First-principles data

## Fm-3m SrO(100) on Pm-3m KMgF3(100)
r²SCAN+rVV10 with HSE06 band edges results
valence band discontinuity ΔE$_v$ (positive if higher in SrO): 3.75 eV
conduction band discontinuity ΔE$_c$ (positive if higher in SrO): -1.27 eV

## GaAs$_{0.375}$Sb$_{0.625}$/Al$_{0.5}$Ga$_{0.5}$As$_{0.375}$Sb$_{0.625}$ heterostructure, (001) orientation, at the in-plane lattice constant of InP
HSE06+SOC results
conduction band discontinuity ΔE$_c$ (positive if higher in Al$_{0.5}$Ga$_{0.5}$As$_{0.375}$Sb$_{0.625}$): 0.464 eV
valence band discontinuity ΔE$_v$ (positive if higher in GaAs$_{0.375}$Sb$_{0.625}$): 0.231 eV
calculated energy gap of GaAs$_{0.375}$Sb$_{0.625}$: 0.648 eV
calculated energy gap of Al$_{0.5}$Ga$_{0.5}$As$_{0.375}$Sb$_{0.625}$: 1.34 eV

## monolayer gallium(II) sulfide stacked on monolayer tungsten disulfide
r²SCAN+rVV10 with HSE06 band edges results
remark: this method failed a lab check: barrier for holes
valence band discontinuity ΔE$_v$ (positive if higher in WS$_2$): 0.964 eV

## yttrium nitride (100) (Fm$\bar{3}$m)/calcium oxide (100) (Fm$\bar{3}$m) stack
r²SCAN+rVV10 results
W$_{sep}$: 2.12 J/m2
minimum interfacial distance: 2.43 Å
interface dipole barrier: 1.10 eV

## NaInSe$_2$(10$\bar{1}$4) (R$\bar{3}$m)/antimony selenide (101) (Pnma) stack
r²SCAN+rVV10 results
W$_{sep}$: 0.295 J/m2
minimum interfacial distance: 3.01 Å
interface dipole barrier: 0.0165 eV

## P-31m BaSb2O6(11-20) on P42/mnm TiO2(100)
r²SCAN+rVV10 results
W$_{sep}$: 0.995 J/m2
minimum interfacial distance: 1.95 Å
interface dipole barrier: -1.27 eV

## cobalt aluminide (111) (Pm$\bar{3}$m)/MgAl$_2$Se$_4$(0001) (R$\bar{3}$m) stack
r²SCAN+rVV10 results
remark: this method failed a lab check: work of separation
W$_{sep}$: 1.18 J/m2

## potassium trisulfide (100) (Cmc2$_1$) on a lanthanum oxyorthosilicate (10$\bar{1}$) (P2$_1$/c) substrate
r²SCAN+rVV10 with HSE06 band edges results
valence band discontinuity ΔE$_v$ (positive if higher in K$_2$S$_3$): 1.77 eV
conduction band discontinuity ΔE$_c$ (positive if higher in K$_2$S$_3$): -2.10 eV

## sodium lutetium sulfide (0001) (R$\bar{3}$m) contacted by dimolybdenum carbide (101) (Pbcn)
r²SCAN+rVV10 with HSE06 band edges results
remark: this method failed a lab check: a barrier's change between two metals on one substrate
n-type barrier height: 1.02 eV
p-type barrier height: 2.23 eV

## platinum manganese (101) (P4/mmm)/ruthenium(10$\bar{1}$1) (P6$_3$/mmc) stack, fit 2
r²SCAN+rVV10 results
W$_{sep}$: 4.41 J/m2
minimum interfacial distance: 2.50 Å
contact potential: -0.0523 eV

## indium niobate (11$\bar{1}$) (P2/c) contacted by nickel(100) (Fm$\bar{3}$m)
r²SCAN+rVV10 with HSE06 band edges results
remark: this method failed a lab check: a barrier's change between two metals on one substrate
n-type barrier height: 1.31 eV
p-type barrier height: 3.56 eV

## AuZn(100) (Pm$\bar{3}$m)/HfSiS(001) (P4/nmm) stack
r²SCAN+rVV10 results
W$_{sep}$: 0.980 J/m2
minimum interfacial distance: 2.46 Å
contact potential: -0.308 eV

## SiO$_2$/HfO$_2$ (amorphous, oxide dipole layer with Ca/U = 75/25)
r2SCAN results
remark: a learned potential made the glass
threshold voltage shift: -0.743 V
increase in stack thickness: 2.50 Å
formation energy E$_f$ per cation (crystalline oxide reference): -0.522 eV

## P-3m1 MgI2(01-11) on P4mm BaTiO3(100), fit 3
r²SCAN+rVV10 with HSE06 band edges results
valence band discontinuity ΔE$_v$ (positive if higher in MgI$_2$): 1.97 eV
conduction band discontinuity ΔE$_c$ (positive if higher in MgI$_2$): 2.82 eV

## Fm-3m ScN(100) on P6322 SrTa4O11(10-12)
r²SCAN+rVV10 with HSE06 band edges results
valence band discontinuity ΔE$_v$ (positive if higher in ScN): 2.58 eV
conduction band discontinuity ΔE$_c$ (positive if higher in ScN): -1.41 eV

## InGaO$_3$(0001) (P6$_3$/mmc) on a barium orthovanadate (0001) (R$\bar{3}$m) substrate
r²SCAN+rVV10 with HSE06 band edges results
valence band discontinuity ΔE$_v$ (positive if higher in InGaO$_3$): -2.95 eV
conduction band discontinuity ΔE$_c$ (positive if higher in InGaO$_3$): -4.99 eV